Simulation summary

cotunnite F$_2$Sr, (010) surface plane, 7.5-Å-thick slab by HSE06@PBE → calculated E$_{gap}$ 8.11 eV
C$_2$CrNb, (11-20) film, around 7 Å in thickness, indices relative to the ordered structure's axes, outermost Cr exchanged for Zr by PBE (remark: doubtful) → calculated E$_{gap}$ 0.00 eV
PdPtSe$_4$ [P2$_1$/c, #14] by PBE → calculated E$_{gap}$ 0.00 eV
Cl$_6$RhTi [C2, #5] by PBE+D3(BJ) (remark: doubtful: the gap is so narrow that the bands may be crossed or inverted) → calculated E$_{gap}$ 0.06 eV
CoFeNi, (100) film, ~12 Å thick ({0001} of the parent hexagonal lattice) by LDA → calculated E$_{gap}$ 0.00 eV
AuMg, (110) film, ca. 9 Å thick, outermost gold exchanged for silver by PBE → calculated E$_{gap}$ 0.00 eV
polar orthorhombic O$_2$Zr by r²SCAN → calculated E$_{gap}$ 4.40 eV; vs observed: O2Zr (phase not stated): band gap 5.8 eV (gate oxide)
C$_2$Si [P3m1, #156], (11-20) surface plane, 4.4-Å-thick slab by HSE03 → calculated E$_{gap}$ 0.39 eV
Br$_3$ClCu$_4$ [P-43m, #215] by PBEsol → calculated E$_{gap}$ 0.47 eV
AlAs, (110) film, ca. 14 Å thick, outermost arsenic exchanged for nitrogen by PBE+D3(BJ) → calculated E$_{gap}$ 0.00 eV
Al$_4$As$_5$Ga [Imm2, #44], (100) surface plane, 4.0-Å-thick slab by HSE06@PBE → calculated E$_{gap}$ 2.53 eV
zinc-blende InP [F-43m, #216], (110) surface plane, 8.4-Å-thick slab by PBE → calculated E$_{gap}$ 1.22 eV; vs observed: bulk InP (F-43m): band gap 1.35 eV (300 K)